Q: What does r2SCAN meta-GGA give for TiCu3Zn (space group Cmcm)?
A: The reflectance at 450 nm is 42 %, the reflectance at 550 nm is 47 %, the reflectance at 633 nm is 51 % and the reflectance at 650 nm is 51 %.

Task: estimate the r2SCAN meta-GGA result for CaMg2TeO6 (space group R3).
Answer: ΔEf -2.39 eV per atom

Task: estimate the r2SCAN+rVV10 shifted to the HSE06 gap result for C6H8Br2HgN2 (space group P-1).
Answer: refractive index in the long-wavelength limit 1.87, high-frequency dielectric constant ε∞ 3.49, refractive index at 589 nm 1.92, Δn (long-wavelength limit) 0.312, birefringence at 589 nm 0.350 and Abbe number 21

Q: What does r2SCAN meta-GGA give for NiPd2Te4 (space group C2/m)?
A: The ρ × λ (worst axis) is 19.9 ×10⁻¹⁶ Ω m².

Task: estimate the r2SCAN+rVV10 result for Rb4ScNp3S8 (space group R-3m).
Answer: DOS effective mass md* of the conduction band 0.37 m0, 300 K effective density of conduction-band states NC 5.7e+18 cm^-3, spacing of the two lowest conduction bands in the spin channel of the CBM 0.05 eV, opposite-spin CB edge relative to the overall CB minimum 0.33 eV, effective mass (holes) 1.3 m0 and density of states effective mass of holes 1.7 m0

Q: What does r2SCAN+rVV10 give for Ca2InCl5 (space group Cmcm)?
A: The EFG tensor eigenvalue Vzz for Ca is 0.88 ×10²¹ V/m², the quadrupole asymmetry parameter for calcium is 0.11, the abs(CQ) for Ca is 0.868 MHz, the highest Ca NQR frequency is 0.186 MHz, the EFG tensor eigenvalue Vzz for In is 3.93 ×10²¹ V/m² and the quadrupole asymmetry parameter for indium is 0.42.

Task: estimate the r2SCAN meta-GGA result for NiPd2Pt (space group P4mm).
Answer: magnitude of ms(Ni) with SOC 1.08 Bohr magnetons, magnitude of ms(Pt) with SOC 0.37 Bohr magnetons and net spin magnetic moment including spin–orbit interaction 1.93 μB per formula unit

Q: What does r2SCAN meta-GGA give for CoRu7 (space group P-6m2)?
A: The atomic volume is 13.2 Å3/atom.

Task: estimate the r2SCAN meta-GGA result for EuO (space group Fm-3m).
Answer: real dielectric function ε1(633 nm) 0.49 and imaginary part of the relative permittivity at 633 nm 5.5

Task: estimate the r2SCAN meta-GGA result for LaMg3Ge2 (space group C2/m).
Answer: shear modulus G 28.3 GPa, elastic modulus 73.0 GPa, ν 0.29, volumetric mass density 4.40 g cm⁻³, hydrostatic bulk modulus 57.6 GPa and universal anisotropic index 1.5

Task: estimate the r2SCAN meta-GGA result for Ir4PtGa5 (space group P4/mmm).
Answer: calculated electronic band gap 0.00 eV

Q: What does r2SCAN+rVV10 give for VTeSe (space group C2/m)?
A: The calculated band-gap energy (incl. SOC) is 0.00 eV.

Task: estimate the r2SCAN+U+rVV10 result for CsLiMnI4 (space group P2_1/m).
Answer: abs(CQ) for Li 0.018 MHz, highest Li NQR frequency 0.010 MHz, EFG tensor eigenvalue Vzz for Mn 1.97 ×10²¹ V/m², quadrupole asymmetry parameter for manganese 0.56, abs(CQ) for Mn 15.7 MHz and highest Mn NQR frequency 4.48 MHz

Q: What does r2SCAN meta-GGA give for Y2Ni3AuSn4 (space group P-4m2)?
A: The real dielectric function ε1(633 nm) is 1.5 and the imaginary part of the relative permittivity at 633 nm is 14.

Task: estimate the r2SCAN meta-GGA result for ZrAuZn2 (space group F-43m).
Answer: number of electrons in occupied 4d states per Zr atom 3.7, EF-referenced center of mass of the occupied Zr 4d partial DOS -2.92 eV, number of electrons in occupied 5d states per Au atom 9.6, EF-referenced center of mass of the occupied Au 5d partial DOS -5.80 eV, number of electrons in occupied 3d states per Zn atom 10 and EF-referenced center of mass of the occupied Zn 3d partial DOS -7.97 eV

Task: estimate the r2SCAN+U result for Y2MgCoO6 (space group P2_1/c).
Answer: energy separation to the next valence band of the same spin 0.00 eV